Simulation summary

compound, symmetry, case, method, remark, result
ZnCu3, "P6_3/mmc, #194", "(0001) face, 8.4 Å thick layer", PBEsol, -, density of states within about 0.2 eV of the Fermi level 0.427 states/eV per atom
LaZnGa3, -, "(100) film, about 9 Å thick", MVS, doubtful, density of states within about 0.2 eV of the Fermi level 0.380 states/eV per atom
Hf2CN, "P4/nmm, #129", "(100) face, 9.7 Å thick layer", r2SCAN+SOC, -, density of states within about 0.2 eV of the Fermi level 0.370 states/eV per atom
inverse Heusler GaCoMn2, "F-43m, #216", "(110) face, 4.0 Å thick layer", HISS, -, density of states within about 0.2 eV of the Fermi level 0.267 states/eV per atom; spin polarisation near the Fermi level 21.46 %; largest spin moment on one atom 4.332 μB
CaScZnGa, F-43m, -, r2SCAN, -, density of states within about 0.2 eV of the Fermi level 0.463 states/eV per atom; mean Fermi velocity 4.902 10⁵ m/s
Ga3InAg3, "P6_3/mmc, #194", "(0001) face, 7.1 Å thick layer", PBEsol, doubtful, density of states within about 0.2 eV of the Fermi level 0.409 states/eV per atom
Pd2Sr2Ba, "Cmc2_1, #36", -, PBEsol, -, density of states within about 0.2 eV of the Fermi level 0.473 states/eV per atom; shear modulus (Hill average) 11.39 GPa; Young's modulus (Hill average) 29.76 GPa; Poisson's ratio (Hill average) 0.306; longitudinal speed of sound in a polycrystal 2.767 km/s; transverse speed of sound in a polycrystal 1.462 km/s
MgFeRhPt, F-43m, "(110) surface, 4.3 Å film", PBEsol, -, density of states within about 0.2 eV of the Fermi level 0.859 states/eV per atom; spin polarisation near the Fermi level -41.13 %; largest spin moment on one atom 3.145 μB
Sn2ZnSr, "P2_1/m, #11", -, HSE06, -, density of states within about 0.2 eV of the Fermi level 0.201 states/eV per atom
Hf5ZrRu6, Cmmm, "(010) surface, 6.8 Å film", HSE06, doubtful, density of states within about 0.2 eV of the Fermi level 0.479 states/eV per atom
In2ZnSc, "Cmcm, #63", "(001) face, 9.9 Å thick layer", HSE06, -, density of states within about 0.2 eV of the Fermi level 0.566 states/eV per atom
Ga2Co4Mn2C, "I4/mmm, #139", "(101) face, 12.6 Å thick layer", r2SCAN, -, density of states within about 0.2 eV of the Fermi level 0.264 states/eV per atom; spin polarisation near the Fermi level 45.37 %; largest spin moment on one atom 3.469 μB
NiPd3Sb8, "R-3, #148", "(0001) face, 11.1 Å thick layer", HSE06, -, density of states within about 0.2 eV of the Fermi level 0.332 states/eV per atom
TiPd2In, Fm-3m, "(110) surface, 6.7 Å film", MS-B86bl, -, density of states within about 0.2 eV of the Fermi level 0.761 states/eV per atom
Ti2NiP, P21/m, "(100) surface, 9.1 Å film", PBEsol, -, density of states within about 0.2 eV of the Fermi level 1.125 states/eV per atom
NiRu4, "Immm, #71", "(010) face, 5.5 Å thick layer", HSE06, -, density of states within about 0.2 eV of the Fermi level 1.104 states/eV per atom
WUC2, "Pnma, #62", "(010) face, 8.0 Å thick layer", HSE06, -, density of states within about 0.2 eV of the Fermi level 0.544 states/eV per atom
IrB3, P63/mmc, "(11-20) surface, 4.4 Å film", PBEsol, -, density of states within about 0.2 eV of the Fermi level 0.480 states/eV per atom
Zr8Cu, I4/mmm, "(100) surface, 18.9 Å film", LDA, -, density of states within about 0.2 eV of the Fermi level 1.321 states/eV per atom
SnZr4PN2, "P-6m2, #187", -, r2SCAN, -, density of states within about 0.2 eV of the Fermi level 0.319 states/eV per atom
Mo2W3Ge2Si8, "C2/m, #12", "(001) face, 11.4 Å thick layer", r2SCAN+D3(BJ)+SOC, -, density of states within about 0.2 eV of the Fermi level 0.429 states/eV per atom
Sc3RuPd2, P4/mmm, "(110) surface, 9.1 Å film", r2SCAN-L, -, density of states within about 0.2 eV of the Fermi level 0.669 states/eV per atom
UNi2As2, P4/nmm, "(100) surface, 6.2 Å film", r2SCAN, -, density of states within about 0.2 eV of the Fermi level 0.822 states/eV per atom; spin polarisation near the Fermi level 44.18 %; largest spin moment on one atom 2.594 μB
AlTi2, "Pnma, #62", "(100) face, 10.2 Å thick layer", r2SCAN+D3(BJ), -, density of states within about 0.2 eV of the Fermi level 0.966 states/eV per atom